Sr2InBiO2Te3 (space group Cm) / DFT-PBEsol (remark: doubtful: the gap is so narrow that the bands may be inverted) / conduction-band effective mass: 0.40 m_e
rhombohedral As2 Li4 Sr1 (space group R$\bar{3}$m) / DFT-PBEsol / conduction-band effective mass: 0.38 m_e